Mg4GeTe3S2 in Cm, no. 8 was studied in EV93 (remark: doubtful), where its mean electronic relative permittivity equals 18.35 and its long-wavelength refractive index (mean over directions) equals 4.284.
ZrMo in P4/nmm, no. 129 was studied in DFT-PBEsol, where its calculated band gap equals 0.00 eV.
Within DFT-HSE06, CdAlSbTe in R3m (on the lattice of CdAlBiTe) is found to have a calculated smallest direct gap of 1.400 eV.
TiPtAl in P63/mmc, no. 194 was studied in PET-OMat-S (machine-learned potential), where its formation energy equals -0.92 eV per atom.